At the LAK on r2SCAN geometries level, an In atom (bonded to 5 O; to 6 O without the defect; 2.64 Å from the defect) at an O vacancy (charge +2; the missing O was bonded to 3 In and 1 Zn; nearest metals Zn at 2.1 Å, In at 2.5 Å, In at 2.6 Å, In at 2.8 Å and Zn at 3.1 Å) in amorphous In-Ga-Zn oxide (In:Ga:Zn = 5:1:3) (remark: such values missed their lab check, which had only other elements; a learned potential made the glass; includes a lasting rearrangement of the glass) shows a QCC C_Q for In-115 of -248 MHz.
According to LAK on r2SCAN geometries, an In atom (bonded to 5 O; to 6 O without the defect; 2.11 Å from the defect) at an O vacancy (charge 0; the missing O was bonded to 2 In and 2 Ga; nearest metals In at 1.7 Å, Ga at 1.7 Å, In at 2.1 Å, Ga at 2.9 Å and Ga at 3.6 Å) in amorphous indium-gallium oxide (2:1 In:Ga) (remark: such values missed their lab check, which had only other elements; a learned potential made the glass; includes a lasting rearrangement of the glass) has a QCC C_Q for In-115 of 244 MHz.
According to r²SCAN, an In atom (bonded to 6 O; 2.57 Å from the defect) at an O vacancy with one H 4.0 Å away (charge -1; as H on metal; the missing O was bonded to 2 In and 1 Ga; the metals nearest to the vacant site are Zn at 1.7 Å, In at 2.0 Å, In at 2.5 Å, Zn at 3.0 Å and Ga at 3.5 Å) in amorphous InGaZnO4 (cooled at 270 K/ps) (remark: such values missed their lab check, which had only other elements; a learned potential made the glass; it may ionize in a larger cell; metals trap two of the electrons, and in HSE06 such forms are almost never as stable as charge +1; the sign means little, as η is near 1) has a QCC C_Q for In-115 of -305 MHz and an EFG asymmetry parameter η of 0.99.
At the r²SCAN level, an In atom (bonded to 5 O; 2.18 Å from the defect) at an O vacancy (charge 0; the missing O was bonded to 2 In and 1 Zn; nearest metals Zn at 1.3 Å, In at 2.1 Å, In at 2.2 Å, Ga at 2.9 Å and Ga at 3.0 Å) in amorphous In-Ga-Zn-O (In:Ga:Zn = 2:1:3) (remark: such values missed their lab check, which had only other elements; a learned potential made the glass) shows a QCC C_Q for In-115 of -257 MHz and an EFG asymmetry parameter η of 0.58.
According to HSE06 on r2SCAN geometries, an In atom (bonded to 5 O; to 6 O without the defect; 3.88 Å from the defect) at an O vacancy holding two H (charge +2; as one H on metal and a hydroxyl; the missing O was bonded to 1 In, 1 Ga and 1 Zn; nearest metals Zn at 1.9 Å, Ga at 1.9 Å, In at 2.3 Å, Ga at 3.3 Å and In at 3.7 Å) in amorphous In-Ga-Zn oxide (In:Ga:Zn = 3:2:1) (remark: such values missed their lab check, which had only other elements; a learned potential made the glass) has a QCC C_Q for In-115 of -163 MHz.
At the LAK on r2SCAN geometries level, an In atom (bonded to 6 O; 2.78 Å from the defect) at interstitial H (charge -1; as a hydroxyl; nearest metals In at 2.6 Å, In at 2.7 Å, In at 2.8 Å, In at 3.5 Å and In at 3.6 Å) in In₂O₃ (amorphous) (remark: such values missed their lab check, which had only other elements; a learned potential made the glass; the structure isn't a minimum in HSE06; it may ionize in a larger cell; metals trap two of the electrons, and in HSE06 such forms are almost never as stable as charge +1; includes a lasting rearrangement of the glass) shows a QCC C_Q for In-115 of 249 MHz.
According to r²SCAN, an In atom (neighbours O at 2.06, 2.07, 2.13, 2.17 and 2.30 Å; nearest metal In at 3.19 Å; 2.55 Å from the defect) at interstitial H (charge +1; as a hydroxyl; nearest metals In at 2.6 Å, In at 2.6 Å, In at 2.9 Å, In at 3.4 Å and In at 3.5 Å) in amorphous indium-zinc oxide (2:1 In:Zn) (remark: such values missed their lab check, which had only other elements; a learned potential made the glass) has a QCC C_Q for In-115 of 285 MHz and an EFG asymmetry parameter η of 0.66.
At the LAK on r2SCAN geometries level, an In atom (bonded to 5 O; 2.87 Å from the defect) at an O vacancy holding two H (charge 0; as two H on metals; the missing O was bonded to 3 In; nearest metals In at 2.0 Å, In at 2.3 Å, In at 2.5 Å, Zn at 2.9 Å and In at 3.4 Å) in amorphous In-Zn oxide (In:Zn = 5:1) (remark: such values missed their lab check, which had only other elements; a learned potential made the glass) shows a QCC C_Q for In-115 of 147 MHz.